Computed values

- VCaSi2O6 (space group C2/c, no. 15): r²SCAN+U absolute value of eQV_zz/h at the vanadium nucleus 0.903 MHz, highest NQR transition frequency for V 0.187 MHz, main component V_zz of the EFG tensor at Si -4.54 ×10²¹ V/m², EFG asymmetry parameter η at the Si site 0.50